First-principles data

CoFe3(PO4)4 (space group No. 6) by r²SCAN+U shifted to the HSE06 gap -> photon energy hν at the 1 per micron onset of direct absorption 2.94 eV, computed excess of the optical onset over the energy gap 0.17 eV, photon energy hν at the 10 per micron onset of direct absorption 3.26 eV, α at 589 nm (direct transitions only) 0.00 per μm, ideal solar cell efficiency η (thickness L = 0.5 μm, direct absorption) 5.3 %
lithium ozonide (space group No. 44) by r²SCAN shifted to the HSE06 gap -> photon energy hν at the 1 per micron onset of direct absorption 3.36 eV, computed excess of the optical onset over the energy gap 0.18 eV, photon energy hν at the 10 per micron onset of direct absorption 3.36 eV, α at 589 nm (direct transitions only) 0.00 per μm, ideal solar cell efficiency η (thickness L = 0.5 μm, direct absorption) 1.8 %
Cs2Na2B10O17 (space group No. 15) by r²SCAN shifted to the HSE06 gap -> photon energy hν at the 1 per micron onset of direct absorption 7.41 eV, computed excess of the optical onset over the energy gap 0.95 eV, photon energy hν at the 10 per micron onset of direct absorption 8.26 eV, α at 589 nm (direct transitions only) 0.00 per μm, ideal solar cell efficiency η (thickness L = 0.5 μm, direct absorption) 0.0 %
potassium dodecafluoro-closo-dodecaborate (space group No. 15) by r²SCAN shifted to the HSE06 gap -> photon energy hν at the 1 per micron onset of direct absorption 6.82 eV, computed excess of the optical onset over the energy gap 2.86 eV, photon energy hν at the 10 per micron onset of direct absorption 7.96 eV, α at 589 nm (direct transitions only) 0.00 per μm, ideal solar cell efficiency η (thickness L = 0.5 μm, direct absorption) 0.0 %
thiophosphoryl trifluoride (space group No. 14) by r²SCAN+rVV10 shifted to the HSE06 gap -> photon energy hν at the 1 per micron onset of direct absorption 6.34 eV, computed excess of the optical onset over the energy gap 0.12 eV, photon energy hν at the 10 per micron onset of direct absorption 7.00 eV, α at 589 nm (direct transitions only) 0.00 per μm, ideal solar cell efficiency η (thickness L = 0.5 μm, direct absorption) 0.0 %
Na2V3Br8 (space group R-3m) by r²SCAN+U+rVV10 shifted to the HSE06 gap -> photon energy hν at the 1 per micron onset of direct absorption 4.23 eV, computed excess of the optical onset over the energy gap 0.22 eV, photon energy hν at the 10 per micron onset of direct absorption 5.51 eV, α at 589 nm (direct transitions only) 0.00 per μm, ideal solar cell efficiency η (thickness L = 0.5 μm, direct absorption) 0.0 %
Lu2MoO6 (lutetium molybdenum oxide) (space group No. 15) by r²SCAN shifted to the HSE06 gap -> photon energy hν at the 1 per micron onset of direct absorption 3.78 eV, computed excess of the optical onset over the energy gap 0.59 eV, photon energy hν at the 10 per micron onset of direct absorption 4.28 eV, α at 589 nm (direct transitions only) 0.00 per μm, ideal solar cell efficiency η (thickness L = 0.5 μm, direct absorption) 0.5 %
SrTmIO6 (space group No. 163) by r²SCAN shifted to the HSE06 gap (remark: 4f levels left out) -> photon energy hν at the 1 per micron onset of direct absorption 5.12 eV, computed excess of the optical onset over the energy gap 0.57 eV, photon energy hν at the 10 per micron onset of direct absorption 5.57 eV, α at 589 nm (direct transitions only) 0.00 per μm, ideal solar cell efficiency η (thickness L = 0.5 μm, direct absorption) 0.0 %
SrAl12O19 (space group P63/mmc) by r²SCAN shifted to the HSE06 gap -> photon energy hν at the 1 per micron onset of direct absorption 6.99 eV, computed excess of the optical onset over the energy gap 0.44 eV, photon energy hν at the 10 per micron onset of direct absorption 8.38 eV, α at 589 nm (direct transitions only) 0.00 per μm, ideal solar cell efficiency η (thickness L = 0.5 μm, direct absorption) 0.0 %
hydrogen fluoride (space group No. 63) by r²SCAN+rVV10 shifted to the HSE06 gap -> photon energy hν at the 1 per micron onset of direct absorption 9.79 eV, computed excess of the optical onset over the energy gap 0.03 eV, photon energy hν at the 10 per micron onset of direct absorption 10.70 eV, α at 589 nm (direct transitions only) 0.00 per μm, ideal solar cell efficiency η (thickness L = 0.5 μm, direct absorption) 0.0 %
Ac2O2Te (space group I4/mmm) by r²SCAN shifted to the HSE06 gap -> photon energy hν at the 1 per micron onset of direct absorption 3.08 eV, computed excess of the optical onset over the energy gap 0.14 eV, photon energy hν at the 10 per micron onset of direct absorption 3.40 eV, α at 589 nm (direct transitions only) 0.00 per μm, ideal solar cell efficiency η (thickness L = 0.5 μm, direct absorption) 3.5 %
ScIrF6 (scandium iridium fluoride) (space group No. 148) by r²SCAN shifted to the HSE06 gap + SOC -> photon energy hν at the 1 per micron onset of direct absorption 4.10 eV, computed excess of the optical onset over the energy gap 0.22 eV, photon energy hν at the 10 per micron onset of direct absorption 5.29 eV, α at 589 nm (direct transitions only) 0.00 per μm, ideal solar cell efficiency η (thickness L = 0.5 μm, direct absorption) 0.0 %